Calculated properties

With transition-state theory on RPBE with r2SCAN+rVV10's prefactor, we obtain for a single Cu adatom at a B step (with a triangular microfacet) of Zn(0001) (remark: the same calculation in r2SCAN+rVV10 missed its lab check on barriers) a single-path hop rate of a step-attached adatom along the step foot at 25 °C of 3.9e+06 s⁻¹, a single-path hop rate of a step-attached adatom along the step foot at 100 °C of 5.9e+07 s⁻¹, a single-path hop rate of a step-attached adatom along the step foot at 250 °C of 1.3e+09 s⁻¹ and a single-path hop rate of a step-attached adatom along the step foot at 400 °C of 7.4e+09 s⁻¹.

With transition-state theory on PBEsol with r2SCAN+rVV10's prefactor, we obtain for a single Mn adatom at an A step (with a square microfacet) of Cu(111) (remark: the same calculation in r2SCAN+rVV10 missed its lab check on barriers) a single-path hop rate of a step-attached adatom along the step foot at 25 °C of 6.2e+07 s⁻¹, a single-path hop rate of a step-attached adatom along the step foot at 100 °C of 5.5e+08 s⁻¹, a single-path hop rate of a step-attached adatom along the step foot at 250 °C of 6.5e+09 s⁻¹ and a single-path hop rate of a step-attached adatom along the step foot at 400 °C of 2.6e+10 s⁻¹.

Calculations on a single Rh adatom at an A step (with a square microfacet) of Ni(111) with transition-state theory on r2SCAN+rVV10 with RPBE's prefactor (remark: this method missed its lab check on barriers) yield a single-path hop rate of a step-attached adatom along the step foot at 25 °C of 540 s⁻¹, a single-path hop rate of a step-attached adatom along the step foot at 100 °C of 50000 s⁻¹, a single-path hop rate of a step-attached adatom along the step foot at 250 °C of 8.9e+06 s⁻¹ and a single-path hop rate of a step-attached adatom along the step foot at 400 °C of 1.6e+08 s⁻¹.

Calculations on a single Co atom adsorbed at an A-type, square-microfaceted step of Ir(111) with transition-state theory on PBEsol with r2SCAN+rVV10's prefactor (remark: the same calculation in r2SCAN+rVV10 missed its lab check on barriers) yield a single-path hop rate of a step-attached adatom along the step foot at 25 °C of 0.00020 s⁻¹, a single-path hop rate of a step-attached adatom along the step foot at 100 °C of 0.42 s⁻¹, a single-path hop rate of a step-attached adatom along the step foot at 250 °C of 2700 s⁻¹ and a single-path hop rate of a step-attached adatom along the step foot at 400 °C of 350000 s⁻¹.